Computed values

three-step thermal ALD of W on the W(110) surface with sequential W(CH3)6, CH3CH2I and H2 exposures (doses: 10 Pa for 2 s then 100 Pa for 10 s then 100 Pa for 10 s, with 5 s purges) was studied in a mean-field microkinetic model on optB88-vdW//rev-vdW-DF2 (worse than guessing on published processes) (remark: this model missed its lab check; the model has no sink for the precursor's carbon, so any that stays limits growth; saturation is unsure, as dense layers rebuild the surface; no growth of W, with solid WC favoured; that may be false, as this functional puts deposition too far uphill), where its net growth per cycle of tungsten at a deposition temperature of 200 °C equals 0.00 atoms/nm² and its net growth per cycle of tungsten at a deposition temperature of 300 °C equals 0.00 atoms/nm².